Calculated properties

Crystal, Space group, System, Theory, Remark, Surface energy γ [J m⁻²]
V2Pt(001), I4/mmm, 11.8 Å film, GAM, doubtful: it includes the strain energy of another functional's geometry, 3.67
Au4Ag5In(100), C2/m, 21.7 Å film, r2SCAN meta-GGA, -, 1.06